DFT results

[r²SCAN+rVV10] Pb5AuCl12 (C2/m), 197Au Mössbauer spectrum: Au quadrupole splitting = 0.49 mm/s, V_zz at the Au nucleus = 4.49 ×10²¹ V/m², electric field gradient asymmetry η at the gold nucleus = 0.39
[r²SCAN+rVV10] KAuPuS3 (#63): V_zz at the Au nucleus = -25.9 ×10²¹ V/m², electric field gradient asymmetry η at the gold nucleus = 0.31
[r²SCAN with HSE06 band edges] Bi3InO6 (#148), Pb_Bi defect, at the chemical potential limit most favorable to the defect: formation energy (E_F = E_g/2) = 0.03 eV
[r²SCAN+rVV10] Pr6RhBr10 (#2): d_NN(Pr–Rh) = 2.74 Å, d_NN(Pr–Br) = 2.91 Å
[r²SCAN with HSE06 band edges] orthorhombic barium orthosilicate, N_O defect, 4c site (0.49, 0.25, 0.58), most favorable growth conditions for this defect: formation energy (E_F = E_g/2) = 1.32 eV
[r2SCAN meta-GGA] PuOsB4 (#55), 189Os Mössbauer effect: Os isomer shift relative to a ¹⁸⁹Ir source = -0.04 mm/s, osmium nuclear quadrupole coupling e²Qq = -4.87 mm/s, V_zz at the Os nucleus = -6.84 ×10²¹ V/m², electric field gradient asymmetry η at the osmium nucleus = 0.90
[r²SCAN with spin–orbit coupling] Pd2MnGa (#139): orbital magnetic moment of manganese with spins along c = 0.010 Bohr magnetons, orbital magnetic moment of manganese with spins along the b axis = 0.015 Bohr magnetons
[r2SCAN meta-GGA] Zr4AuC3 (#194): V_zz at the Au nucleus = -20.3 ×10²¹ V/m², electric field gradient asymmetry η at the gold nucleus = 0.00, magnitude of C_Q(Au) = 269 MHz, frequency of the uppermost Au NQR line = 134 MHz
[r²SCAN with spin–orbit coupling] RbCr5O8 (C2/m): MAE density = 0.0048 MJ/m³, magnetic anisotropy energy (MAE) = 0.0010 meV per magnetic atom
[r2SCAN meta-GGA] Rh2IrTe6 (#12): V_zz at the Ir nucleus = 8.73 ×10²¹ V/m², electric field gradient asymmetry η at the iridium nucleus = 0.35, magnitude of C_Q(Ir) = 172 MHz, frequency of the uppermost Ir NQR line = 87.9 MHz
[r2SCAN meta-GGA] V6FeIr (#38): V_zz at the Ir nucleus = -9.09 ×10²¹ V/m², electric field gradient asymmetry η at the iridium nucleus = 0.17, magnitude of C_Q(Ir) = 179 MHz, frequency of the uppermost Ir NQR line = 90.0 MHz
[r2SCAN meta-GGA] Ta6MoPt (I4/mmm): V_zz at the Pt nucleus = -1.61 ×10²¹ V/m², electric field gradient asymmetry η at the platinum nucleus = 0.00
[r²SCAN+rVV10] skutterudite EuOs4Sb12: V_zz at the Os nucleus = 13.6 ×10²¹ V/m², electric field gradient asymmetry η at the osmium nucleus = 0.00, magnitude of C_Q(Os) = 283 MHz, frequency of the uppermost Os NQR line = 141 MHz
[HSE06 hybrid DFT] cubic diamond (carbon), P_C-P_C pair: M_tot (q = +1) = 1 Bohr magnetons
[r²SCAN+rVV10 with HSE06 band edges] GeBi2Te4/Sb2Te2Se heterobilayer: electron barrier from Sb2Te2Se into GeBi2Te4 = -0.361 eV
[r2SCAN meta-GGA] CaY2In2 (#127): V_zz at the In nucleus = -9.06 ×10²¹ V/m², electric field gradient asymmetry η at the indium nucleus = 0.59, magnitude of C_Q(In) = 169 MHz, frequency of the uppermost In NQR line = 27.4 MHz
[r²SCAN with spin–orbit coupling] Ta2NbFe8Ga (#156): orbital magnetic moment of niobium with spins along c = -0.028 Bohr magnetons, orbital magnetic moment of gallium with spins along c = -0.003 Bohr magnetons, orbital moment per Nb atom (M ∥ a) = -0.030 Bohr magnetons, orbital moment per Ga atom (M ∥ a) = -0.004 Bohr magnetons
[r2SCAN meta-GGA] VPd5Pt6 (#71): mean spins by Hirshfeld partitioning (V) = 0.65 μB
[r²SCAN with spin–orbit coupling] double perovskite Sr2CuIrO6: local orbital moment on Cu with [1 −0.01 −0.01] as the spin quantisation axis = 0.026 Bohr magnetons, local orbital moment on Ir with [1 −0.01 −0.01] as the spin quantisation axis = -0.015 Bohr magnetons, local orbital moment on Cu with [0.02 1 0.15] as the spin quantisation axis = 0.028 Bohr magnetons, local orbital moment on Ir with [0.02 1 0.15] as the spin quantisation axis = -0.014 Bohr magnetons
[r²SCAN with HSE06 band edges] Ba4Ga2O7 (#14), La_Ba defect, Wyckoff 4e, fractional coordinates (0.25, 0.21, 0.96), defect formation energy minimized over allowed chemical potentials: formation energy (E_F = E_g/2) = -0.53 eV
[r2SCAN meta-GGA] CaTaIr (#129): V_zz at the Ir nucleus = -14.8 ×10²¹ V/m², electric field gradient asymmetry η at the iridium nucleus = 0.00, magnitude of C_Q(Ir) = 292 MHz, frequency of the uppermost Ir NQR line = 146 MHz
[r²SCAN with HSE06 band edges] Ba5Ta4O15 (#164), O_i defect: triple donor level (2+/3+) above E_v = 0.76 eV
[MS2] antifluorite magnesium stannide: K_0 = 45 GPa [experimental value: bulk modulus = 41.3 GPa (Voigt average from measured stiffnesses)]
[r²SCAN with HSE06 band edges] orthorhombic zirconium tungsten phosphate, W_Zr defect: 0–0 transition energy for hole capture starting from charge state +1 = 2.78 eV, Franck-Condon shift d_FC for capture of a hole by a center of charge +1 = 0.94 eV, avg. phonon energy (h⁺ capture at q = +1) = 108 meV, lower limit of the Huang-Rhys parameter for hole capture at q = +1 = 8.7, classical barrier for nonradiative hole capture in charge state +1 = 0.90 eV, PL band maximum ħω_max for radiative capture of a VBM hole in charge state +1 = 1.84 eV